Simulation summary

Calculations on In₂MgY₂ (No. 127) with r2SCAN yield a field gradient Vzz (Y) of -4.94 ×10²¹ V/m², a field gradient's asymmetry (Y) of 0.60, a field gradient Vzz (Mg) of 0.69 ×10²¹ V/m², a field gradient's asymmetry (Mg) of 0.00, a quadrupole coupling size (Mg) of 3.30 MHz and a highest NQR line (Mg) of 0.989 MHz.

With r2SCAN, we obtain for Al₄Zn₃PdLa₂ (No. 115) an interband ε2 (0.5 eV) of 63, an interband ε2 (0.75 eV) of 31, an interband ε2 (1 eV) of 25, an interband ε2 (1.25 eV) of 21, an interband ε2 (1.5 eV) of 26 and an interband ε2 (2 eV) of 23.

With r2SCAN, we obtain for BaOCNI (No. 62) an electrons per atom (filled shells, N 2p) of 3.9, a band centre from the valence band top (filled shells, N 2p) of -2.50 eV, an electrons per atom (filled shells, I 5p) of 5.7 and a band centre from the valence band top (filled shells, I 5p) of -0.58 eV.

With r2SCAN+rVV10, we obtain for USbSe₄ (No. 12) an electrons per atom (filled shells, U 6d) of 2.6, an electrons per atom (filled shells, U 5f) of 2.8, a band centre from the valence band top (filled shells, U 5f) of -1.02 eV, an electrons per atom (filled shells, Sb 5s) of 1.9, a band centre from the valence band top (filled shells, Sb 5s) of -8.00 eV and an electrons per atom (filled shells, Sb 5p) of 2.3.

With r2SCAN, we obtain for IrRuCaP₂ (No. 154) a bulk modulus of 149 GPa.

With r2SCAN, we obtain for Au₇Pt₂ (No. 189) an absorption of a small sphere in water (400 to 700 nm) of 21 μm²/μm³ and an absorption of a small sphere in water (700 to 1350 nm) of 4.8 μm²/μm³.

With r2SCAN+rVV10, we obtain for Bi₂Sr₅Te₂S₆ (No. 164) a bulk over shear modulus of 1.61, a longitudinal sound speed of 3.85 km/s, a transverse sound speed of 2.24 km/s, a mean sound speed of 2.49 km/s, a Debye temperature of 241 K and a minimum lattice thermal conductivity of 0.49 W/(m K).

Calculations on Ag₅Mg (No. 155) with r2SCAN yield a unscreened plasma energy of free electrons of 8.18 eV, a least unscreened plasma energy over polarisations of 8.04 eV, a lowest plasmon of 7.31 eV, a plasmonic quality −ε1/ε2 at 633 nm of 4.4, a sunlight absorbed by an opaque piece of 11 % and a daylight through a 10 nm film of 44 %.

With r2SCAN, we obtain for Al₄PdYGe₂ (No. 166) a mean interband ε2 from 800 to 2500 nm of 17.

With r2SCAN, we obtain for AlZr₂Mg (No. 123) a shear modulus of 38.5 GPa, a Young's modulus of 99.7 GPa, a Poisson ratio of 0.30, a density of 4.65 g/cm³, a hydrostatic bulk modulus of 81.4 GPa and a universal anisotropy index of 2.3.

Calculations on CeLiFr₂Cl₆ (No. 225) with r2SCAN+U yield a sizes of spin moments (with spin-orbit coupling, Ce) of 0.98 μB and a net spin moment (with spin-orbit coupling) of 0.99 μB per formula unit.

With r2SCAN, we obtain for Sn₂In₂Ba (No. 139) an electrons per atom (filled shells, Sn 5s) of 1.5, a band centre from the Fermi level (filled shells, Sn 5s) of -7.07 eV, an electrons per atom (filled shells, Sn 5p) of 2.8 and a band centre from the Fermi level (filled shells, Sn 5p) of -2.65 eV.